Computed values

GaBa3O5 (I4/mcm, tetragonal), point defect V_Ba (q = 0) (8-fold site), 36-atom cell, chemical potentials of the pure elements
functional: r2SCAN+rVV10
defect formation energy: 9.56 eV

Cu2GeTeSe2 (Cmc21, orthorhombic)
functional: MACE-MPA-0 (machine-learned potential)
VRH shear modulus G: 18.95 GPa
polycrystalline Young's modulus (Hill): 50.44 GPa
highest zone-center phonon frequency of the computed cell: 229.6 1/cm
excess enthalpy over a mechanical mixture of Cmc21 Cu2GeSe3 and Cmc21 Cu2GeTe3: -6.269 meV atom⁻¹
Voigt-Reuss-Hill Poisson ratio ν_VRH: 0.331
aggregate compressional wave velocity V_P: 3.666 km s⁻¹

seligmannite PbCuAsS3, point defect H_i (q = 0), 24-atom cell, chemical potentials of the pure elements
functional: SevenNet-0 (machine-learned potential)
defect formation energy: 0.30 eV

Zr3TaSe8 (C2/m), sheet, 2 layers
functional: r2SCAN+D3(BJ)-ATM
cleavage energy E_cl: 0.32 J m⁻²

CrSb3S8 (R-3m, rhombohedral), 2D form, 2 monolayers
functional: r2SCAN
density of states within about 0.2 eV of the Fermi energy: 0.269 states/eV per atom
spin polarization near the Fermi level: -4.19 %
highest spin magnetic moment among all atomic sites: 2.543 Bohr magnetons

Pt4Ag (I4/m), (110) surface, 13.3 Å film
functional: PET-OMAD-S (machine-learned potential)
surface energy: 2.28 J m⁻²

zircon-type holmium orthovanadate
functional: v2-sregTM
net magnetization: 0.67 Bohr magnetons per atom

Al4Ni2IrRu (R-3m, rhombohedral), point defect V_Ir (q = 0), 32-atom cell, chemical potentials of the pure elements
functional: OFR2
remark: doubtful: it includes the strain energy of another functional's geometry
defect formation energy: 1.35 eV